Computed values

a shorted capacitor of wurtzite Al0.67Sc0.33N (0001) between Ti-ended TiN(111) electrodes, 8 cation planes thick, ordered alloy with zigzag chains of the rarer cation, rock-salt TiN strained to fit the film, abrupt single-domain model, with Ru in place of the metal of the electrode's first plane at its top interface, polarized toward the top interface, planes counted from the interface that the polarization points away from | r2SCAN+rVV10 (remark: not checked against measurements; the electrode is strained by up to 5.6%) | mean cation Bader charge in cation plane 7: 2.23 e | mean cation Bader charge in cation plane 8: 2.13 e
a shorted capacitor of polar (Pca21) Hf0.5Zr0.5O2 (001) between N-ended TiN(111) electrodes, 8 cation planes thick, ordered alloy, rock-salt TiN strained to fit the film, abrupt single-domain model, polarization counted from cubic fluorite, with 1/2 O added and 1/2 H added for each outermost cation at its top interface, polarized toward the top interface, planes counted from the interface that the polarization points away from | r2SCAN+rVV10 (remark: not checked against measurements; an electrode reconstructed) | mean cation Bader charge in cation plane 7: 2.67 e | mean cation Bader charge in cation plane 8: 2.63 e